ZrMoO₅ (C2/c), (100) face by DFT-r2SCAN -> r2SCAN molecular adsorption energy of H₂ -0.19 eV